First-principles data

## clean (10-10) surface of AlN, surface Al atom (bonded to 3 N, and to Co of the adsorbate; 0.1 Å above the adsorbate-free surface's top heavy atom) beside reacted dicobalt hexacarbonyl tert-butylacetylene (rearranged), coverage 0.59 per nm²
HSE06 ΔSCF on r2SCAN+rVV10 geometries results
remark: its lab check passed, but had no case like this; other products may be lower
core-level Al 2p3/2 binding-energy shift (relative to the substrate's own line): 1.12 eV

## chlorinated α-Al2O3(0001), with 5.1 terminal Cl and 5.1 bridging OH per nm², surface Al atom (bonded to 3 O and 2 Cl; 1.9 Å below the adsorbate-free surface's top heavy atom) beside the adsorbed product of the step O-H* + Zr(NMe2)4 → O-Zr(NMe2)3* + HNMe2, coverage 0.73 per nm²
r2SCAN ΔSCF on r2SCAN+rVV10 geometries results
remark: its lab check passed, but had no case like this; the product may have lower forms
core-level Al 2p3/2 binding-energy shift (relative to the substrate's own line): 0.06 eV
initial-state part of the Al 2p3/2 shift (relative to the substrate's own line): 0.06 eV
final-state (screening) part of the Al 2p3/2 shift (relative to the substrate's own line): 0.00 eV